According to MS1, Va_Ge× (site 4 of 5) in triclinic Ge₅S₂SeTe₂ [P1] (pure-element reservoirs, 50-atom supercell) (remark: doubtful: it includes the strain energy of another functional's geometry) has a formation energy of -0.4 eV.